Simulation summary

Crystal  Space group  Method  Result
intermetallic RbNa₆Hg₄  P-6m2  DFT-r2SCAN  DOS at the Fermi level (SOC included) 0.40 per eV per atom
Ni5Pd5Pt2  C2/m  DFT-r2SCAN  DOS at the Fermi level (SOC included) 1.07 per eV per atom
HfCo5B2  Immm  DFT-r2SCAN  DOS at the Fermi level (SOC included) 0.59 per eV per atom; cohesive energy including spin-orbit coupling 5.44 eV per atom
intermetallic BaPt₆Ga₁₂  R-3m  DFT-r2SCAN  DOS at the Fermi level (SOC included) 0.22 per eV per atom